Simulation summary

| formula | space group | system | theory | surface energy per unit area [J m-2] |
|---|---|---|---|---|
| LaBiSe4 | P4/nmm | (113) surface | r2SCAN+D4 | 0.48 |
| Hf1 Mo1 N3 Nb1 | R3 | (10-11) surface | DFT (r2SCAN) | 2.87 |
| TiV2Tc2 | P4/mmm | (103) surface | DFT (r2SCAN) | 3.10 |
| TiTa3Si2 | F222 | (012) surface | DFT (r2SCAN) | 2.63 |
| As1 Ni1 Rh1 | P4/nmm | (110) surface, spin-paired calculation | r2SCAN+rVV10 | 1.80 |
| B2 Co5 Si1 | I4/mcm | (102) surface | DFT (r2SCAN) | 2.31 |
| Fe3 Ni5 Si1 | P4/mmm | (113) surface | DFT (r2SCAN) | 2.34 |
| Ba2 Bi2 F1 In1 | P212121 | (112) surface | r2SCAN+rVV10 | 0.59 |